RPBE gives the (41-54) twin in hcp Ru (remark: not checked against measurements) a work of separation of the interface of 3.80 J/m^2.

r2SCAN predicts that a Σ13 symmetric tilt grain boundary with boundary plane (320) and tilt axis [001] in CsCl-type RhAl (remark: not checked against measurements) has a work of separation of the interface of 2.80 J/m^2.

HSE06 gives the Σ7 (321)[-111] symmetric tilt grain boundary in rock-salt MgO (remark: not checked against measurements) a work of separation of the interface of 1.94 J/m^2.

r2SCAN gives the Σ3 asymmetric tilt GB in fcc Cu, (55-1) plane of one grain facing (117) of the other, tilt axis [1-10] (remark: not checked against measurements) a work of separation of the interface of 3.10 J/m^2.

RPBE gives the Σ85 (13 1 0)[001] symmetric tilt grain boundary in bcc W (remark: not checked against measurements) a work of separation of the interface of 6.05 J/m^2.

r2SCAN predicts that the (50-54) twin boundary in WC-type TaN (remark: not checked against measurements; a lower structure may exist; the cut leaves faces that lie above the crystal's plain ones) has a work of separation of the interface of 4.20 J/m^2.

RPBE gives the Σ5 (310)[001] symmetric tilt grain boundary in bcc Ta (remark: not checked against measurements; may depend on the cell's size) a work of separation of the interface of 3.64 J/m^2.

PBEsol gives the Σ25(534) symmetric tilt grain boundary about the [11-2] axis in body-centered cubic molybdenum (remark: not checked against measurements) a work of separation of the interface of 4.90 J/m^2.

PBEsol predicts that the Σ55 (756)[11-2] symmetric tilt grain boundary in fcc Al (remark: not checked against measurements) has a work of separation of the interface of 1.62 J/m^2.

PBEsol gives the Σ29 (730)[001] symmetric tilt grain boundary in fcc Ir (remark: not checked against measurements) a work of separation of the interface of 5.08 J/m^2.

r2SCAN predicts that the Σ9 (771)/(-5-57)[1-10] asymmetric tilt grain boundary in rock-salt TiN (remark: not checked against measurements; a lower structure may exist) has a work of separation of the interface of 3.51 J/m^2.

r2SCAN gives the Σ59 (7-13)[11-2] symmetric tilt grain boundary in fluorite CoSi2 (remark: not checked against measurements; may include another fault beside the boundary; a lower structure may exist) a work of separation of the interface of 3.15 J/m^2.

PBEsol gives the Σ5 (210)[001] symmetric tilt grain boundary in bcc Nb (remark: not checked against measurements) a work of separation of the interface of 3.78 J/m^2.

PBEsol gives CSL Σ5 symmetric tilt grain boundary on (310), tilt axis [001], in fcc Rh (remark: not checked against measurements) a work of separation of the interface of 4.44 J/m^2.

r2SCAN predicts that the C11b WSi2 (114)[1-10] symmetric tilt grain boundary (remark: not checked against measurements) has a work of separation of the interface of 3.56 J/m^2.

r2SCAN gives the Σ41 (540)[001] symmetric tilt grain boundary in fcc Au (remark: not checked against measurements; may depend on the cell's size) a work of separation of the interface of 1.90 J/m^2.

r2SCAN gives the Σ3 asymmetric tilt GB in fcc Ag, (771) plane of one grain facing (113) of the other, tilt axis [1-10] (remark: not checked against measurements) a work of separation of the interface of 1.89 J/m^2.

PBEsol predicts that the (11-22) twin plane in WC-type WC (remark: not checked against measurements) has a work of separation of the interface of 5.37 J/m^2.

HSE06 predicts that the Σ3(110)/(114)[1-10] asymmetric tilt GB in diamond cubic Si (remark: not checked against measurements; may depend on the cell's size) has a work of separation of the interface of 2.68 J/m^2.

r2SCAN gives the Σ5 (430)/(100)[001] asymmetric tilt grain boundary in CsCl-type IrAl (remark: not checked against measurements) a work of separation of the interface of 3.44 J/m^2.